First-principles data

Crystal  Symmetry  System  Functional  Remark  Result  expt.
(11-20)-oriented Pb2 S1 Se1 surface  R-3m  thickness t = 4.2 Å  GGA-PBE  -  ionization energy 4.78 eV  -
Mo2 Se3 Te1  -  two-dimensional crystal  r²SCAN  doubtful  electron affinity 3.75 eV  -
Nb1 S1 Se3 W1  P3m1  neutral interstitial sulfur (S_{i}), 24 atoms per supercell  rVV10  -  density of states within about 0.4 eV of the Fermi level 0.297 states/eV per atom  -
(010)-oriented O4 Ta1 W1 surface  Cmmm  thickness t = 14.1 Å  GGA-PBEsol  -  surface energy 1.38 J/m2  -
(010)-oriented Ag1 P1 S3 surface  C2/m  thickness t = 13.5 Å  RPBE  doubtful: it includes the strain energy of another functional's geometry  surface energy 0.07 J/m2  -
(010)-oriented Ge1 Si4 Sn1 surface  Cm  slab thickness 4.0 Å, H-passivated  WC  -  calculated smallest direct gap 2.009 eV  -
Ge2 Mg1 Y2  P4/mbm  -  GGA-PBE  -  volume 22.8 Å³/atom  -
rock-salt lithium hydride  -  -  r²SCAN  -  highest zone-centre vibration of the computed cell 1067 cm⁻¹  -
Nb1 Ru4 Ta1 Ti2  P4/mmm  bismuth substitutional on tantalum (Bi_{Ta}), substitution level 1/4  PET-OMAD-S (machine-learned potential)  -  substitution energy 1.75 eV  -
(100)-oriented As2 Ce1 Ni2 surface  I4/mmm  thickness t = 4.0 Å  GGA-PBEsol  doubtful  density of states within about 0.2 eV of the Fermi level 1.967 states/eV per atom; largest spin moment on one atom 0.669 μB  -
Sr2SeS  P4/nmm  neutral Sr vacancy (next to 1 S and 5 Se), 32-atom cell, from the pure elements  PBE+D3  doubtful: it includes the strain energy of another functional's geometry  formation energy 6.85 eV  -
Al2 In2 P1 Sb3  Pmm2  -  GGA-PBEsol  -  shear modulus (Hill average) 26.55 GPa; Young's modulus (Hill average) 68.29 GPa  -
Nb1 Se2 Ta1 Te2  P-6m2  -  GGA-PBE  doubtful  density of states within about 0.4 eV of the Fermi level 0.786 states/eV per atom  -
(110)-oriented cubic strontium fluoride surface  -  thickness t = 6.1 Å  HSE06@PBE  -  calculated smallest direct gap 7.231 eV  -
WMoGeSi3  Amm2  -  SevenNet-0 (machine-learned potential)  -  volume 14.1 Å³/atom  -
C4 Hf1 Ta3  Pm-3m  phosphorus substitutional on carbon (P_{C}) (next to 2 Hf and 4 Ta), substitution level 1/16  r²SCAN+D3(BJ)-ATM  -  density of states within about 0.4 eV of the Fermi level 0.298 states/eV per atom  -
AlN  I4/mmm  neutral O interstitial, under -2% of biaxial strain in the (001) plane, 32-atom cell  GGA-PBE  -  largest shift of a host atom 0.619 Å  -
Cd1 Ni2 O4  I41/a  -  r²SCAN  -  largest spin moment on one atom 0.850 μB  -
Sb4SeTe5  P2/m  -  PBE+D3(BJ)  -  lowest optical phonon at the zone centre (negative if imaginary) 43.41 cm⁻¹  -
(100)-oriented C2 Ge3 Si5 surface  I-4m2  thickness t = 5.4 Å  GGA-PBEsol  -  surface energy 1.25 J/m2  -
(001)-oriented Hf1 Nb1 O4 surface  P21/c  thickness t = 10.6 Å  BLYP  -  electron affinity 3.35 eV  -
trigonal GST  -  silicon substitutional on antimony (Si_{Sb}), substitution level 1/8  PET-OMat-S (machine-learned potential)  doubtful: it includes the strain energy of another functional's geometry  substitution energy 0.56 eV  -
As1 Cr2 P1  Pmn21  -  GGA-PBEsol  -  bulk modulus 195 GPa  -
In1 Sn1  Pm-3m  germanium substitutional on indium (Ge_{In}), substitution level 1/16  GGA-PBEsol  -  lattice constant a 3.722 Å; mean distance from the doped site to its 8 nearest neighbours 3.039 Å; change in volume per atom -0.946 %  -
(100)-oriented Ag1 Bi1 O1 Te1 surface  P4/nmm  thickness t = 6.1 Å  GGA-PBEsol  doubtful  work function 3.73 eV  -
hcp Cu  P63/mmc  (0001) surface, 12.3 Å film  EAM (force field)  -  surface energy 1.51 J/m2  Cu (Fm-3m): mean surface energy = 1.67 J/m²
(100)-oriented Fe2 Si2 Y1 surface  I4/mmm  thickness t = 7.8 Å  GGA-PBEsol  doubtful  mean distance to the nearest neighbour 2.377 Å; distance between the film's outermost nuclei 6.011 Å; shortest distance between two atoms 2.210 Å  -
Ba3 Si8 Sr1  R32  neutral hydrogen interstitial defect (H_{i}), 24 atoms per supercell  PBE+D3(BJ)  -  calculated gap between filled and empty levels 0.000 eV  -
Al2 In1 N3  P3m1  cadmium substitutional on aluminum (Cd_{Al}) (site 2 of 4), substitution level 1/12  LDA  doubtful: it includes the strain energy of another functional's geometry  substitution energy 5.34 eV  -
(100)-oriented Ga1 Pb2 Sn2 surface  P2/c  thickness t = 18.3 Å  LDA  -  calculated band gap 0.00 eV  -
Ge1 Si6 Sn1  Cm  -  LDA  -  shear modulus (Hill average) 58.01 GPa; Young's modulus (Hill average) 142.0 GPa; energy of mixing from GeSi3 and SnSi3 in the C2/m structure 3.790 meV/atom; Poisson's ratio (Hill average) 0.224; Vickers hardness (empirical estimate) 8.760 GPa; longitudinal speed of sound in a polycrystal 6.800 km/s  -
(11-20)-oriented C2 Nb1 Si1 surface  P3m1  thickness t = 8.0 Å  r²SCAN  -  density of states within about 0.2 eV of the Fermi level 0.274 states/eV per atom  -